First-principles data

Ba2InO3F (P4/nmm, tetragonal), (001) in-plane biaxial strain of +2%
functional: r2SCAN
lowest optical phonon at the zone centre (negative if imaginary): 41.21 cm⁻¹
mean electronic relative permittivity: 3.620
long-wavelength refractive index (mean over directions): 1.903
birefringence (extraordinary less ordinary index): -0.051